At the r²SCAN+rVV10 level, monoclinic K₃GdI₆ in C2, No. 5 shows a compression modulus of 8 GPa.
According to PBEsol, Ti3SiN2 in P63/mmc has a modulus of elasticity in shear of 140 GPa and a Young's modulus E of 346 GPa.
According to r2SCAN, a dilute Yb impurity in tetragonal Ti₄MoC₄ in I4/m, No. 87 has an Yb solution enthalpy of 0.84 eV, a heat of solution of ytterbium at its solubility limit of 0.84 eV and an Yb solute misfit volume ΔV of 8.0 Å³.
According to r²SCAN+rVV10, monoclinic Hf₄O in P2/m, No. 10 has a volume per atom of 18.1 Å^3/atom.
At the r2SCAN level, a neutral vacancy on the N sublattice (VN) in monoclinic MgZr₂N₃ in C2/m, No. 12 shows a net moment change per monovacancy (ΔM_vac) of 0.00 μ_B.
According to r2SCAN, Ba3Ti3O8 in Cmmm has a modulus of elasticity in shear of 97 GPa and a Young's modulus E of 241 GPa.
According to HSE06+D3, AgCdInS3 in Cm has a net magnetic moment μ of 0.00 Bohr magnetons per atom.
According to PBEsol, tetragonal Pd₂Ag₂Al in I4/mmm, No. 139 has a compression modulus of 148 GPa.